With rev-vdW-DF2 on r²SCAN+rVV10 geometries, we obtain for the reaction Si-O + NH3 → Si-NH2 + H-O of one molecule with one Si-O bond in glassy ZrSiO₄ (at one 1.68 Å bond picked for a low product, with the attacked Si bonded to 4 O, and the leaving O to 1 Si and 2 Zr at angles of 101° and 129° to the bond) (remark: barely checked against measurements; a learned potential made the glass; other bonds change too; probably about 0.2 eV too low, to judge by coupled cluster on molecules; the search is unsure in glasses with a metal) a transition-state energy (relative to the free gas and the empty glass) of 1.33 eV.
With r²SCAN+rVV10, we obtain for the reaction O-Co(C5H5)* + H2 → O-CoH* + CpH (co-reactant's ligand exchange; following O-H* + CoCp2 → O-Co(C5H5)* + CpH; the grafted Co is bonded to one O and one OH of the surface) on alpha-cristobalite SiO₂ (101) surface, single silanol coverage 4.9 /nm² (1.63 nm² cell) (remark: this method missed its lab check on barriers; a spin crossing wasn't calculated; its electronic state is in doubt; the reference surface isn't in its lowest form) a transition-state energy (relative to the separated reactants) of 0.31 eV.
With rev-vdW-DF2 on r²SCAN+rVV10 geometries, we obtain for the reaction Ge-Ge + NH3 → Ge-NH2 + H-Ge of one molecule with one Ge-Ge bond in amorphous GeSe (at one 2.6 Å bond picked as typical, with the attacked Ge bonded to 3 Se and 1 Ge, and the leaving Ge to 2 Se and 1 Ge at angles of 94° and 103° to the bond) (remark: barely checked against measurements; a learned potential made the glass; probably about 0.2 eV too low, to judge by coupled cluster on molecules; the attacked bond doesn't fully break) a transition-state energy (relative to the free gas and the empty glass) of 2.33 eV.
With HSE06-D3(BJ)//r²SCAN+rVV10 with a ωB97M-V cluster correction, we obtain for the reaction N-WF3(NH2)2* + NH3 → N-WF2(NH2)3* + HF (co-reactant's ligand exchange; following N-H* + WF6 → N-WF5* + HF and then N-WF5* + NH3 → N-WF4(NH2)* + HF and then N-WF4(NH2)* + NH3 → N-WF3(NH2)2* + HF; the grafted W is bonded to one N of the surface; one surface proton has also moved) on NH₂/NH-terminated β-Si₃N₄(0001) (6.0 and 6.0 nm⁻², respectively) (1.50 nm² cell) (remark: r2SCAN+rVV10 missed its lab check on barriers; a higher saddle may lie on the way) a transition-state energy (relative to the separated reactants) of 0.50 eV and a reverse barrier (from an intermediate) of 0.63 eV.
With r²SCAN on r²SCAN+rVV10 geometries, we obtain for the reaction Si-Si + HCl → Si-Cl + H-Si of one molecule with one Si-Si bond in a-Si:H with C_H = 10 at.% (simulation cell: H₁₂Si₁₀₈) (at one 2.29 Å bond picked as typical, with the attacked Si bonded to 1 H and 3 Si, and the leaving Si to 4 Si at angles of 103°, 113° and 123° to the bond) (remark: barely checked against measurements; a learned potential made the glass; some cells of the glass have a lower form; probably about 0.2 eV too low, to judge by coupled cluster on molecules; the attacked bond doesn't fully break) a transition-state energy (relative to the free gas and the empty glass) of 1.36 eV.
Calculations on the reaction Si-O + H2S → Si-SH + H-O of one molecule with one Si-O bond in carbon-doped oxide (SiCOH) with one CH3 for every three Si (amorphous Si₃₀C₁₀O₅₅H₃₀ model) (at one 1.63 Å bond picked for a low transition state, with the attacked Si bonded to 4 O, and the leaving O to 2 Si at an angle of 126° to the bond) with rev-vdW-DF2 on r²SCAN+rVV10 geometries (remark: barely checked against measurements; the glass is a bond-switching model; probably about 0.2 eV too low, to judge by coupled cluster on molecules) yield a transition-state energy (relative to the free gas and the empty glass) of 1.19 eV and an activation barrier (from the molecule's lowest state beside the bond) of 1.66 eV.
With PBE0-D3(BJ) on r²SCAN+rVV10 geometries, we obtain for the reaction Mg-O + NH3 → Mg-NH2 + H-O of one molecule with one Mg-O bond in amorphous CaMgSi2O6 (at one 2.19 Å bond picked as typical, with the attacked Mg bonded to 6 O, and the leaving O to 1 Si, 2 Mg and 1 Ca at angles of 93°, 113° and 138° to the bond) (remark: barely checked against measurements; a learned potential made the glass; other bonds change too; probably about 0.2 eV too low, to judge by coupled cluster on molecules; the search is unsure in glasses with a metal) a transition-state energy (relative to the free gas and the empty glass) of 1.65 eV.
With rev-vdW-DF2 on r²SCAN+rVV10 geometries, we obtain for the reaction Zn-O + H2O → Zn-OH + H-O of one molecule with one Zn-O bond in glassy ZnSnO₃ (lowest found in a search over such bonds) (remark: barely checked against measurements; a learned potential made the glass; probably about 0.2 eV too low, to judge by coupled cluster on molecules; the search is unsure in glasses with a metal; includes a lasting rearrangement of the glass) a transition-state energy (relative to the free gas and the empty glass) of 0.35 eV.
With rev-vdW-DF2 on r²SCAN+rVV10 geometries, we obtain for the reaction Ta-N + CH3OH → Ta-OCH3 + H-N of one molecule with one Ta-N bond in glassy Ta₃N₅ (at one 1.98 Å bond picked for a low transition state, with the attacked Ta bonded to 5 N, and the leaving N to 3 Ta at angles of 95° and 159° to the bond) (remark: barely checked against measurements; a learned potential made the glass; other bonds change too; probably about 0.2 eV too low, to judge by coupled cluster on molecules; the search is unsure in glasses with a metal; the attacked bond doesn't fully break) a transition-state energy (relative to the free gas and the empty glass) of 1.31 eV.
With PBE0-D3(BJ) on r²SCAN+rVV10 geometries, we obtain for the reaction Si-O + HF → Si-F + H-O of one molecule with one Si-O bond in amorphous Na2Si2O5 (at one 1.61 Å bond picked as typical, with the attacked Si bonded to 4 O, and the leaving O to 2 Si at an angle of 162° to the bond) (remark: barely checked against measurements; a learned potential made the glass; other bonds change too; probably about 0.2 eV too low, to judge by coupled cluster on molecules; the search is unsure in glasses with a metal; leaves out any barrier to the bond's final parting; a higher saddle may lie on the way) a transition-state energy (relative to the free gas and the empty glass) of 0.95 eV.
Calculations on the reaction Si-Si + HCl → Si-Cl + H-Si of one molecule with one Si-Si bond in silicon-rich a-SiN:H ([H] = 13 at.%, cell composition Si₅₂N₅₆H₁₆) (at one 2.43 Å bond picked for a low transition state, with the attacked Si bonded to 1 H, 2 N and 1 Si, and the leaving Si to 3 N and 1 Si at angles of 91°, 98° and 145° to the bond) with rev-vdW-DF2 on r²SCAN+rVV10 geometries (remark: barely checked against measurements; the glass is a bond-switching model; probably about 0.2 eV too low, to judge by coupled cluster on molecules) yield a transition-state energy (relative to the free gas and the empty glass) of 0.81 eV and an activation barrier (from the molecule's lowest state beside the bond) of 1.24 eV.
With r²SCAN on r²SCAN+rVV10 geometries, we obtain for the reaction Si-H + HBr → Si-Br + H2 of one molecule with one Si-H bond in hydrogenated a-SiC containing 42 atom % H (Si₄₀C₄₄H₆₀ supercell) (at one 1.49 Å bond picked for a low transition state, with the attacked Si bonded to 1 H and 3 C, and the leaving H to 1 Si) (remark: barely checked against measurements; the glass is a bond-switching model; probably about 0.2 eV too low, to judge by coupled cluster on molecules) a transition-state energy (relative to the free gas and the empty glass) of 0.96 eV and an activation barrier (from the molecule's lowest state beside the bond) of 0.64 eV.
With PBE0-D3(BJ) on r²SCAN+rVV10 geometries, we obtain for the reaction Si-O + H2S → Si-SH + H-O of one molecule with one Si-O bond in amorphous SiO2 with one OH group to six Si (modelled as Si36O75H6) (at one 1.59 Å bond picked as typical, with the attacked Si bonded to 4 O, and the leaving O to 2 Si at an angle of 172° to the bond) (remark: barely checked against measurements; the glass is a bond-switching model; probably about 0.2 eV too low, to judge by coupled cluster on molecules; the attacked bond doesn't fully break) a transition-state energy (relative to the free gas and the empty glass) of 2.23 eV and an activation barrier (from the molecule's lowest state beside the bond) of 1.97 eV.
Calculations on the reaction O-H* + WF6 → O-WF5* + HF (first ligand exchange) on hydroxyl-covered (0001) face of hexagonal La₂O₃ with an areal density of 10.0 OH nm⁻² (1.20 nm² cell) with r²SCAN+rVV10 (remark: this method missed its lab check on barriers; a higher saddle may lie on the way; other bonds change too) yield a transition-state energy (relative to the separated reactants) of -2.32 eV and a reverse barrier (from the adsorbed products) of 0.80 eV.
With HSE06-D3(BJ)//r²SCAN+rVV10, we obtain for the etch step (*O)SiF3 + HCl(g) → *OH + SiClF3(g) (HCl breaking the last Si-O back bond; once the site has reacted with 2 HF; the site also has a dative bond to *NH2) on a-Si₂N₂O (1.7 NH₂ nm⁻², 3.4 OH nm⁻², 3.4 NH nm⁻²) (at the Si that starts bonded to F at 1.64, F at 1.64, F at 1.67, N at 1.75 and O at 1.77 Å, whose 1.77 Å bond breaks, 1.18 nm² cell) (remark: r2SCAN+rVV10 missed its lab check on barriers; a higher saddle may lie on the way; its edge-sharing tetrahedra may be unusually reactive; one patch of a glass that a learned potential made; one site of one small amorphous model; the reference surface relaxed to a lower form; the surface is metastable, as it has a lower form) a transition-state energy (relative to the separated reactants) of 2.33 eV.
With r²SCAN+rVV10, we obtain for the reaction ZnEt2 → ZnEt* + Et* (dissociative adsorption) on bare Ti(0001) (1.19 nm² cell) (remark: this method missed its lab check on barriers; r2SCAN+rVV10's magnetism here may be an artefact) a transition-state energy (relative to the separated reactants) of -1.33 eV and a reverse barrier of 1.36 eV.
Calculations on the reaction Si-C + H2 → Si-H + H-C of one molecule with one Si-C bond in hydrogenated amorphous silicon carbon nitride (SiCN:H) with 21 at.% H (model composition Si₄₆N₃₂C₂₆H₂₈) (mean over 3 typical bonds) with r²SCAN+rVV10 (remark: barely checked against measurements; the glass is a bond-switching model; this glass's gap and easiest reactions may be those of defects; probably about 0.2 eV too low, to judge by coupled cluster on molecules) yield a transition-state energy (relative to the free gas and the empty glass) of 2.71 eV and an activation barrier (from the molecule's lowest state beside the bond) of 2.65 eV.